Simulation summary

Within DFT-PBE, a WSBr(001) slab (F-43m) (film thickness 10.1 Å) is found to have a calculated VBM–CBM gap of 0.68 eV.